Calculated properties

[DFT (LDA)] S2Sn, isolated sheet: ionization energy = 6.9 eV
[DFT (PBEsol)] Y2PtPd3 in R-3m: density of states within about 0.2 eV of the Fermi level = 0.513 states/eV per atom, shear modulus (Hill average) = 58.21 GPa, Young's modulus (Hill average) = 154.6 GPa, elastic constant C11 = 233.2 GPa, elastic constant C12 = 113.8 GPa, elastic constant C13 = 98.89 GPa
[HSEsol+SOC] F2Kr in No. 139, at 4 GPa: calculated band gap = 4.5 eV
[LAK] AlF6Ir in No. 148 (remark: doubtful: it includes the strain energy of another functional's geometry): formation energy = -2.8 eV per atom
[GAM] AuCu3DyIn in No. 160: spin polarisation near the Fermi level = -85.57 %, largest spin moment on one atom = 4.496 μB
[DFT (PBEsol)] As3Ga5InSb3 in No. 25 (remark: without LO-TO splitting): highest zone-center phonon = 252 cm⁻¹
[MACE-MPA-0 (machine-learned potential)] Cu3Co in Immm (remark: without LO-TO splitting): highest zone-center phonon = 245 cm⁻¹
[hybrid DFT (HSE06)] MnNi5 in P-62m: density of states within about 0.2 eV of the Fermi level = 0.366 states/eV per atom, spin polarisation near the Fermi level = -35.22 %, largest spin moment on one atom = 4.036 μB
[hybrid DFT (HSE06)] Cd2MgTe3 in No. 9, -0.5% uniaxial strain along [010]: calculated smallest direct gap = 2.079 eV, hole mass (harmonic mean over directions) = 0.299 m_e, energy relative to the unstrained cell = 0.137 meV/atom, uniaxial stress, positive in tension = -0.200 GPa
[PET-OMat-S (machine-learned potential)] Ni7W in No. 187: lowest optical phonon at the zone centre (negative if imaginary) = 110.4 cm⁻¹
[PET-OMat-S (machine-learned potential)] As2BaLi4 in No. 166: volume = 21 Å³ per atom
[LDA+SOC] MgPtPd2 in P4/mmm: calculated band gap = 0.0 eV